First-principles data

When the etch step (*O)SiF3 + HF(g) + H2O(g) → *OH + H2O(g) + SiF4(g) (HF breaking the last Si-O back bond, with H2O as the proton's relay; once the site has reacted with 1 HF) on low-quartz SiO2 (0001) surface capped with F at 9.7 atoms per nm² (simulation box with 1.44 nm² in-plane area) is calculated with r²SCAN+rVV10 (remark: the saddle covers only a later part of the step), the Si-F distance at the transition state (a bond that the reaction forms) is 1.63 Å, the O-H distance at the transition state (a bond that the reaction forms, shorter of two) is 1.06 Å, the O-H distance at the transition state (a bond that the reaction forms, longer of two) is 1.84 Å, the scissile F–H bond length in the transition structure is 3.39 Å, the scissile O–H bond length in the transition structure is 1.00 Å and the scissile Si–O bond length in the transition structure is 1.80 Å.